Task: estimate the r2SCAN result for GaN (P63mc) with Ti on 2.78% of the Ga sites (1.2×10²¹ cm⁻³) (periodic array of neutral dopants, at the undoped r2SCAN lattice, site symmetry m, no spin-orbit coupling) (remark: not checked against measurements; another form is close in energy, and other methods may prefer it; dopant states pin the Fermi level, so the carrier count is an estimate).
Answer: net magnetic moment per dopant 0.89 Bohr magnetons, atom-resolved magnetic moment M(Ti) 0.74 Bohr magnetons and spin magnetic moment on the atoms coordinating Ti -0.04 Bohr magnetons

Task: estimate the rev-vdW-DF2 result for CHC(O)CO* dissociation to CHC(C)O* + O* at the (100) surface of iridium (remark: this method missed its lab check).
Answer: activation barrier relative to the adsorbed reactant 0.83 eV

Q: What does r²SCAN on r²SCAN+rVV10 geometries give for a surface O atom (bonded to H and 2 Al, and to Hf of the adsorbate; donating 2 H bonds to O; level with the adsorbate-free surface's top heavy atom) beside the adsorbed product of the step O-H* + HfI4 → O-HfI3* + HI on hydroxylated α-Al2O3(0001), with 15.3 bridging OH per nm² (coverage 0.73 per nm²) (remark: the product may have lower forms)?
A: The Q_Bader of O (ground state) is -1.50 e and the final-state partial charge on O from Bader analysis, including the charge of the core hole is -1.11 e.

Task: estimate the r2SCAN result for a nickel-for-zirconium substitution (Ni_Zr) in monoclinic ZrO2 [P21/c] (spin state with total moment 2 μB for defect charge 0 and 1 μB for defect charge -1) (remark: the same atoms are lower as another defect; the spin is unsure; the host also self-traps holes; from an extrapolated curve; such barriers missed their lab check, and real ones can be far lower).
Answer: classical hole-capture energy barrier from the crossing of the configuration-coordinate curves, initial charge -1 0.08 eV and E_b (Marcus), hole capture, q = -1 0.10 eV